DFT results

Formula & Method & Δz of Mg from the topmost clean-surface atoms (positive outward) [Å] & off-site displacement of Mg [Å] & Nearest Mg–Si separation [Å] & Nearest Mg–Mo separation [Å] & Mg Bader charge [e] & Maximal displacement magnitude among host atoms [Å] \\
\hline
Mg in place of one Si atom 0.5 Å below the Si-terminated tetragonal MoSi2(112) surface & rev-vdW-DF2 & 0.13 & 0.61 & 2.73 & 2.85 & 1.38 & 0.32 \\